C8H9NTe (P-1, triclinic) was studied in vdW-DF3-opt1 (remark: doubtful), where its mh* (harmonic average over directions) equals 4.677 m0. Within SCAN+rVV10, HfAgBaNaS4 (I-4, tetragonal) is found to have a mh* (harmonic average over directions) of 0.904 m0. Within r²SCAN, TlNiInF6 (P312) (remark: doubtful: two programs disagree under PBEsol) is found to have a mh* (harmonic average over directions) of 4.875 m0. Within PBEsol, La4SeS3O4 (Cm) (at 6 GPa) (remark: doubtful) is found to have a mh* (harmonic average over directions) of 0.833 m0. Within r²SCAN, Ga2AlAs2P (P3m1) is found to have a mh* (harmonic average over directions) of 0.227 m0, a VRH shear modulus G of 48.98 GPa, an E_Hill of 121.8 GPa, an elastic stiffness coefficient c11 of 151.1 GPa and an elastic stiffness coefficient c12 of 50.92 GPa. Within TASK, Al3Ga4P4As3 (Imm2, orthorhombic) is found to have a mh* (harmonic average over directions) of 0.327 m0. Within r²SCAN, Mg2CaS3 (C2/m, monoclinic) is found to have a mh* (harmonic average over directions) of 0.554 m0 and an E − E(Immm ordering) of -9.561 meV/atom. AlB3P3As (Cm, monoclinic) was studied in GFN1-xTB (tight binding), where its mh* (harmonic average over directions) equals 0.251 m0.